Simulation summary

According to vdW-DF2, Y incorporated on the Hf sublattice (YHf) in monoclinic HfCr2Al5 intermetallic (space group C2/m, #12) (1-in-4 replacement) (remark: doubtful: it includes the strain energy of another functional's geometry) has a substitution energy of -1.77 eV.

At the r2SCAN level, Fe2Co5 (space group C2/m) (remark: doubtful) shows a cell volume per atom of 11.1 Å^3/atom.